DFT results

| crystal | system | method | remark | result |
|---|---|---|---|---|
| amorphous Si₃N₄ surface with 4.3 F/nm² and 4.3 NH/nm² | etch step (*N)2SiF2 + CHF3(g) → (*N)SiF3 + *N(CHF2) (CHF3 breaking the Si-N back bond; once the site has reacted with 1 HF), 1.16 nm² slab cell, reaction at the Si with starting bonds of 1.58 and 1.58 Å to F and 1.72 and 1.74 Å to N, of which the 1.72 Å one is cleaved | r²SCAN+rVV10 | its edge-sharing tetrahedra may be unusually reactive; one patch of a glass that a learned potential made; one site of one small amorphous model; the surface is metastable, as it has a lower form | r(Si–F) (newly formed bond, product) 1.57 Å; r(N–C) (newly formed bond, product) 1.42 Å |
| SiO₂(101) (α-cristobalite) with a surface hydroxyl density of 4.9 nm⁻² in the form of single silanols | etch step (*O)3SiF + F2(g) → (*O)2SiF2 + *OF (F2 breaking the Si-O back bond), cell area 1.63 nm² | r²SCAN+rVV10 | - | length of the Si–F bond formed in the reaction, in the product geometry 1.57 Å; length of the O–F bond formed in the reaction, in the product geometry 1.45 Å |
| H/Si(110) at a coverage of one H on every top-layer Si atom | etch step (*Si)(*SiH)SiF2 + HF(g) + NH3(g) → (*Si)SiF3 + *SiH2 + NH3(g) (HF breaking the Si-Si chain bond, with NH3 as the proton's relay; once the site has reacted with 1 HF), in-plane cell area of 1.25 nm² | r²SCAN+rVV10 | - | r(Si–F) (newly formed bond, product) 1.59 Å; r(Si–H) (newly formed bond, product) 1.48 Å |